compound, symmetry, system, functional, remark, result
a-InGaZnO4, -, "Ga atom (with a share of the trapped electrons; neighbours O at 1.87, 1.93, 1.97 and 2.28 Å; nearest metal Ga at 2.51 Å; 1.59 Å from the defect) at an O vacancy (charge 0; the missing O was bonded to 1 In and 2 Ga; nearest metals Ga at 1.6 Å, Ga at 1.8 Å, In at 2.3 Å, Zn at 2.9 Å and Zn at 3.0 Å)", HSE06 ΔSCF on r²SCAN geometries, not checked against measurements; a learned potential made the glass, core-level Ga 2p binding-energy shift (relative to its element's mean in the defect-free film) -0.43 eV
SiHF3 adsorbed on Ir(111), -, -, rev-vdW-DF2, this method missed its lab check, "adsorption energy (negative if bound) -0.22 eV; formation energy (against HF(g), SiH4(g) and H2(g)) -4.13 eV"
zinc-blende AlAs, F-43m, "vacancy on As's site, charge +1, no free-carrier scattering, 1e20 defects/cm³", PBEsol (partly with r²SCAN force constants) + T-matrix and Boltzmann transport, "the same calculation in r2SCAN missed its lab check on dopants that give free carriers; the defect's scattering is probably a little low; a lower structure may have been missed; this charge state may not be the stable one; rough, as an atom is too loosely held to be harmonic", lattice thermal conductivity at 200 K 19.8 W/(m K); lattice thermal conductivity at 400 K 13.5 W/(m K); lattice thermal conductivity at 600 K 10.4 W/(m K)
bare Cu(111), -, "C atom (in C2H5; bonded to 2 H and C, and to 3 Cu of the surface) of reacted ZnEt2 (split into C2H5Zn (on Cu) and C2H5 (on Cu)), coverage 0.67 per nm²", r²SCAN ΔSCF on r²SCAN+rVV10 geometries, not checked against measurements; other products may be lower, "core-level C 1s binding-energy shift (relative to C bonded to 2 H, C and Zn in gaseous ZnEt2, after adding the adsorbate-free surface's work function) -0.94 eV; initial-state part of the C 1s shift (relative to C bonded to 2 H, C and Zn in gaseous ZnEt2, after adding the adsorbate-free surface's work function) 2.12 eV; final-state (screening) part of the C 1s shift (relative to C bonded to 2 H, C and Zn in gaseous ZnEt2, after adding the adsorbate-free surface's work function) -3.06 eV"
otherwise H-terminated Ge(110), -, "band of the bend of SH bonded to Ge (one mode per cell) at the reacting site after the step H2S(g) → SH* + H* (at two bonded surface atoms (bare Ge and bare Ge)), 1.4 nm² cell", rev-vdW-DF2, the product may have lower forms, harmonic wavenumber 679 cm-1
"silanol-terminated alpha-quartz SiO2 (0001) surface, 9.7 OH nm⁻², all geminal", -, "etch step (*O)2Si(OH)2 + HF(g) → (*O)SiF(OH)2 + *OH (HF breaking the Si-O back bond), 1.44 nm² cell", rev-vdW-DF2//r²SCAN+rVV10, r2SCAN+rVV10 missed its lab check on barriers, activation barrier (from the adsorbed state) 1.60 eV; transition-state energy (relative to the separated reactants) 1.05 eV; reverse barrier 0.94 eV
amorphous HfO2 with 6.7 OH/nm², -, "reaction C4H12NSi* + H2 → C4H13NSi + H* at a full inhibitor layer of bis(dimethylamino)dimethylsilane (bound by SiMe2(NMe2)2 + H* → SiC4H12N* + C2H7N; 1.7 per nm²), 1.19 nm² cell", ωB97M-V//r²SCAN+rVV10, r2SCAN+rVV10 missed its lab check on layers' densities and losses; one patch of a glass that a learned potential made, reaction energy (from the separated reactants to the separated products) 2.01 eV
saddle point for the gas-phase Co(CH2CHCH2)(CO)3 + SiH2Cl2 → Co(SiHCl2)(CO)3 + CH3CHCH2 silylation reaction, -, singlet path, ωB97X-D3(BJ), -, H-C distance (forming bond) 1.60 Å; H-C Mayer bond order (forming bond) 0.27
gaseous TaCl2Br⁻, -, "quartet, anion of: bromodichlorotantalum", PBE0-D3(BJ)//ωB97X-D3(BJ), -, electronic energy of the doublet relative to the quartet 0.35 eV
GaAs, F-43m, "interstitial Zn at the Ga core of the 30° Shockley partial, Burgers vector 1/6⟨112⟩, line along ⟨110⟩, glide plane (111), core structure: glide set, with its core atoms paired along the line, one defect per 16.0 Å of line", HSE06 on r²SCAN geometries, "the same calculation in r2SCAN missed its lab check in Si; the core shifts or is rebuilt, so it depends on the defects' spacing; includes the potential of a charged line, which depends on the cell", "binding energy to the dislocation (positive if they attract, Fermi level 0.42 eV above the valence band) 1.36 eV; binding energy to the dislocation (positive if they attract, Fermi level 1.27 eV above the valence band) 1.44 eV"
the gas-phase dissociative electron attachment e⁻ + SbBr → Sb + Br⁻, -, -, B2GP-PLYP-D3(BJ)//ωB97X-D3(BJ), not checked against measurements, thermochemical threshold energy at 0 K -0.62 eV
wurtzite AlN co-doped with Ca (8.33% of cation sites) and Hf (8.33% of cation sites), -, "stress-free, one quasi-random Al40Ca4Hf4N48 cell", r²SCAN+rVV10, -, effective coordination number of N 3.7; mean bond length of N 1.917 Å
F_O defect in a-In-Ga-Zn-O with a cation ratio of In:Ga:Zn = 1:2:1, -, "at an O site originally bonded to Ga at 1.85 Å, Zn at 1.94 Å, In at 2.27 Å", r2SCAN, a learned potential made the glass; not checked against measurements; one site in one model, "reaction energy of filling the O vacancy (negative if favourable) (from ½F2, charge 0 when empty and +1 when filled, Fermi level at the conduction band minimum) -4.67 eV; reaction energy of filling the O vacancy (negative if favourable) (from ½F2, charge +2 when empty and +1 when filled, Fermi level at the conduction band minimum) -5.42 eV"
SiH4 adsorbed on Si-terminated tetragonal MoSi2(112) precovered with 4.0 N(CH3)2 per nm², -, 1.24 nm² cell, RPBE//rev-vdW-DF2, the same calculation in rev-vdW-DF2 missed its lab check on clean surfaces, adsorption energy (negative if bound) 0.18 eV; change in adsorption energy from the clean surface (positive if weaker) 0.07 eV
gas-phase dissociative electron attachment e⁻ + AlCl2(NHMe) → AlCl(NHMe)⁻ + Cl, -, -, CCSD(T)//ωB97X-D3(BJ), not checked against measurements, thermochemical threshold energy at 0 K 3.35 eV
breakup of the loosely bound anionic complex CH2ClBr⁻ into free H⁻ and neutral CHClBr in vacuum, -, -, ωB97M-V//ωB97X-D3(BJ), not checked against measurements, dissociation energy at 0 K 4.23 eV
"β-Si3N4(0001) (6.0 NH2/nm², 6.0 NH/nm²)", -, "Cl atom (bonded to Nb; accepting 2 H bonds from N; one of 5 alike) of intact adsorbed NbCl5, coverage 0.67 per nm²", HSE06 ΔSCF on r²SCAN+rVV10 geometries, "not checked against measurements; less sure, as electrons probably drifted into a level that the hole pulls down", "core-level Cl 2p3/2 binding-energy shift (relative to Cl bonded to Nb in gaseous NbCl5, 2.32 Å from its heavy neighbour) -2.31 eV"
V4 Zn5, #139, -, RPBE//rev-vdW-DF2, not checked against measurements, harmonic free energy of formation at 200 °C -0.013 eV/atom; harmonic free energy of formation at 300 °C -0.006 eV/atom; harmonic free energy of formation at 400 °C 0.000 eV/atom
stack of amorphous HfO2 between W(110) electrodes with 6.2 extra O atoms/nm², -, interface 1, r2SCAN, one small model of the interface; the same calculation in HSE06 failed its lab check, electron barrier from the Fermi level to the oxide's CBM 1.08 eV
"one V atom on suspended single-layer 1H-MoS2 with a vacancy cluster of one Mo plus three nearest-neighbour S atoms, cut from the top face", -, -, rev-vdW-DF2 on r²SCAN+rVV10 geometries, not checked against measurements; the top is a crossing of two electronic states; leaving the opening costs more, barrier to pass through the sheet from where it lands (from above) 0.12 eV; barrier to pass through the sheet from where it lands (from below) 0.40 eV
Al4 Ca1, #139, "random substitution of calcium by aluminum, 6.0 per 100 lattice sites, or 30% of the Ca sites", PBEsol, "the lattice partly rebuilt itself on relaxing; a cell changed shape, which a film might not allow", density of states at the Fermi level 0.41 states/(eV atom)
a-In2O3, -, "O atom (bonded to 4 In; 3.23 Å from the defect) at an O vacancy (charge 0; the missing O was bonded to 3 In; nearest metals In at 1.5 Å, In at 2.0 Å, In at 2.3 Å, In at 3.4 Å and In at 3.6 Å)", r2SCAN, such values missed their lab check; a learned potential made the glass; it may ionize in a larger cell, quadrupole coupling C_Q of ¹⁷O -3.16 MHz; field-gradient asymmetry η 0.89
an adlayer of CH3O on Al-terminated Al3Ta(110), -, 1.4 nm² cell, RPBE//rev-vdW-DF2, "not checked against measurements; the surface itself rearranges; may be far too high, as forms that rebuild the surface were set aside", "mean formation energy per adsorbate (11.5 per nm², against CH4(g), H2O(g) and H2(g)) 0.96 eV; mean formation energy per adsorbate (12.9 per nm², against CH4(g), H2O(g) and H2(g)) 1.16 eV"
"amorphous mixed oxide of indium, gallium and zinc in the atomic proportions 1:1:4", -, "Zn atom (bonded to 3 O; to 4 O without the defect; 1.94 Å from the defect) at an O vacancy (charge 0; the missing O was bonded to 4 Zn; nearest metals Zn at 1.7 Å, Zn at 1.9 Å, Zn at 1.9 Å, Zn at 3.0 Å and In at 3.4 Å)", r2SCAN, "such values missed their lab check; a learned potential made the glass; the sign means little, as η is near 1", quadrupole coupling C_Q of ⁶⁷Zn 18.7 MHz; field-gradient asymmetry η 0.97
bare Mo(110) surface, -, "C atom (bonded to 3 H and O) of intact adsorbed SiMe3(OMe), coverage 0.89 per nm²", RPBE ΔSCF on r²SCAN+rVV10 geometries, "its lab check passed, but had no case like this", "core-level C 1s binding energy (from the Fermi level, calibrated to one measured line) 286.47 eV"
one Na atom on a free-standing pristine TaS2 monolayer with the trigonal prismatic 1H structure, -, -, r²SCAN+rVV10 on rev-vdW-DF2 geometries, "not checked against measurements; noisy, as this method makes the sheet falsely magnetic", barrier to pass through the sheet from where it lands 6.13 eV
the reaction W(CH3)* + H* → W* + CH4* on W(110), -, -, r²SCAN+rVV10//rev-vdW-DF2, "the same calculation in rev-vdW-DF2 missed its lab check; only an estimate, as no saddle converged", activation barrier from the separately adsorbed reactants 0.95 eV
the reaction CH2OH* → HCHO* + H* on Ru(0001), -, -, r²SCAN+rVV10//rev-vdW-DF2, not checked against measurements, reaction energy (each species adsorbed separately) -0.47 eV
Al-site vacancy at the Al-terminated surface of the CsCl-type OsAl(111) slab, -, "ideal cut, lowest-energy termination", RPBE, the same calculation in r2SCAN missed its lab check on pure metals' adatoms; its lowest form is Os vacancy plus Os on Al's site; this ideal face wouldn't be stable in equilibrium; uses lower magnetic states in which it wasn't relaxed, migration barrier 1.79 eV; migration barrier counted from the lowest metastable state on its path 0.99 eV
bare α-Al2O3 (0001) substrate, -, "surface Al atom (bonded to 5 O; 1.4 Å below the adsorbate-free surface's top heavy atom) beside reacted Ta(NMe2)5 (split into C8H24N4Ta (on Al and O) and C2H6N (on Al)), coverage 0.73 per nm²", r²SCAN+rVV10, other products may be lower, shortest bond length Al-O 1.82 Å; longest bond length Al-O 1.92 Å
Cl_O defect in a-In-Ga-Zn-O with a cation ratio of In:Ga:Zn = 5:1:3, -, "charge +1, as a chloride ion, with Cl bonded to In at 2.50 Å, In at 2.64 Å, Zn at 2.74 Å", r2SCAN, a learned potential made the glass, "highest harmonic wavenumber of the defect's atoms, with the host held 258 cm-1; Bader charge of that Cl -0.64 e"
graphene with an adsorbed Ag_6 cluster, -, unreacted with the surface, r²SCAN+rVV10, this method missed its lab check, energy of the heaped or upright form less the flat-lying form 0.12 eV